{"compound": "Ag3AuTi3", "space_group": "Cmcm", "system": "Cmcm ordered phase, 56% dissimilar pairs", "method": "DFT (PBEsol)", "formation energy [eV/atom]": -0.2}